[r2SCAN+rVV10] BiTeSe (C2/m): dE_g/dP = -325 meV/GPa, calculated bandgap volume deformation potential αV = 7.84 eV, calculated direct-gap volume deformation potential aV = 7.99 eV, bulk modulus of elasticity = 24.1 GPa